Computed values

When the (10-1) X1-Tb2SiO5 surface is calculated with r²SCAN, the surface energy σ is 0.91 J/m^2.

When the (221) tetragonal Os-In-Ga compound OsInGa2 surface (P42/mnm) is calculated with r2SCAN+rVV10, the surface energy σ is 1.55 J/m^2.

We ran r²SCAN on the (010) surface of monoclinic niobium molybdenum oxide (Nb2Mo3O14) (Pm) and found that its surface energy σ is 0.82 J/m^2.

We ran r²SCAN on the (101) surface of LiFeO2 (C2/m) and found that its surface energy σ is 1.03 J/m^2.